[r2SCAN] hexagonal-diamond Ge in P63/mmc, No. 194: formation energy = 0.0 eV per atom
[r2SCAN] La4Rh7Ga6 in Im-3m, No. 229: interband ε2 (3 eV) = 19, interband ε2 (5 eV) = 7.7